First-principles data

BN (space group F-43m) (at 6 GPa) was studied in HSE06@PBE, where its calculated band gap equals 5.88 eV. Experimentally, BN (cubic, F-43m) at ambient pressure has a band gap of 6.4 eV. A sheet of Tl3Ga3S2Se4 was studied in HSE06@PBE, where its calculated band gap equals 1.97 eV.